DFT results

formula  case  functional  remark  transition level above valence band of amorphous InGa3Zn2O8 (+3/+2) [eV]
gallium interstitial close to the amorphous Al2O3/amorphous InGa3Zn2O8 interface  in a-InGa3Zn2O8, 1.8 Å from interface 1, nearest neighbours 4 O (q = +3) and 3 O + 1 Zn (q = +1)  HISS  one site in one model; one charge is only metastable; the glass itself may hold the carrier; includes a wider rearrangement of the stack; not converged with the cell's size; an unsure charge correction; its depth differs with its charge; the same calculation in HSE06 missed its lab check  4.23
N on O's site with added H near the interface of amorphous HfO2 on amorphous InGa3Zn2O8  0.6 Å into the amorphous InGa3Zn2O8 from interface 1  DFT (r2SCAN)  one site in one model; a metastable level in HSE06; the glass itself may hold the carrier; the passivant doesn't stay bonded at the defect; includes a wider rearrangement of the stack; the same calculation in HSE06 missed its lab check  1.68